| Formula | Space group | Theory | Atomic volume [Å^3/atom] |
|---|---|---|---|
| Sc3HfC2S2 | P3m1 | PET-OMat-S (machine-learned potential) | 15.3 |
| RbSc5Te8 | C2/m | r2SCAN meta-GGA | 32.2 |
| Sc2Hf2CoIrCu2 | P-4m2 | PET-OMat-S (machine-learned potential) | 16.7 |
| Ta5MoC5 | P1 | DFT (PBEsol) | 11.7 |
| Ag2CdSnS2Se2 | P1 | DFT (PBEsol) | 25.5 |
| BaGdO3 | R-3c | MACE-MPA-0 (machine-learned potential) | 17.1 |
| PtCo3Al4 | Im-3m | r2SCAN meta-GGA | 12.3 |
| FeIn2Se4 | I-42m | DFT (PBEsol) | 26.7 |
| ZrTa2NbN4 | P-6m2 | DFT (PBEsol) | 10.7 |
| NbAuAl | I4mm | r²SCAN+SOC | 16.5 |
| Mo2C | R-3m | r²SCAN+SOC | 12.4 |
| Mg3BeCd2Se6 | P1 | SevenNet-l3i5 (machine-learned potential) | 26.0 |